Formula, Symmetry, Case, Method, Remark, Result
polar o-Hf0.5Zr0.5O2 with 6.25% of the cations replaced by Y and 1.56% of the O sites left vacant as compensation, -, "uniform switching with polar-spacer interchange, (111) film, ε_biax = 0%, one quasirandom Hf15Zr15Y2O63 cell", LDA, not checked against measurements, "transition-state energy for polarization switching, relative to the initial polar state 42.5 meV per formula unit; energy of the switched state relative to the initial state, with the dopant sites unchanged 18.1 meV per formula unit; half the switched polarization along c 51.1 μC/cm²"
gaseous GaMe3(PH3)⁺, -, "doublet, cation of: trimethyl(phosphine)gallium", ωB97X-D3(BJ), -, ZPE 3.620 eV
the gas-phase dissociation IrCp(CO)(PH3)⁺ → Ir(CO)(PH3)⁺ + Cp, -, -, ωB97M-V//ωB97X-D3(BJ), not checked against measurements, dissociation energy at 0 K 4.87 eV
monoclinic HfZrO4, Pc, "Y_Hf–H_i, polar orthorhombic phase, Hf and Zr in alternate (001) planes, charge 0, C1 symmetry, local vibrational mode: the highest of 2, mainly a stretch of O-H", r2SCAN, -, Δω_harm (H→D at the defect) -979.3 cm⁻¹; harmonic H/D frequency ratio with the defect's H replaced by D 1.376; change in harmonic vibrational frequency on ¹⁸O labelling of one ¹⁶O lying 0.97 Å from the H of the defect -11.1 cm⁻¹